Computed values

| Formula | Space group | Case | Method | Remark | Substitutional energy [eV] |
|---|---|---|---|---|---|
| C | Fd-3m | N substituting for C, 1 in 54 | MACE-MPA-0 (machine-learned potential) | - | 1.20 |
| AlIn3NSb3 | R3m | C substituting for N, under +1.2% of biaxial strain in the (0001) plane (on the ordered crystal's own axes), 1 in 4 | RPBE | doubtful: it includes the strain energy of another functional's geometry | 1.63 |
| wurtzite CdS | - | substitutional arsenic impurity at the sulfur site, 1 in every 18 substituted | PET-OMat-S+D3(BJ) (machine-learned potential) | - | 2.22 |
| Mo₄S₃Se₂Te₃ | No. 8 | substitutional antimony impurity at the tellurium site (site 3 of 3), 1 in every 6 substituted | optB88-vdW | doubtful: it includes the strain energy of another functional's geometry | 1.02 |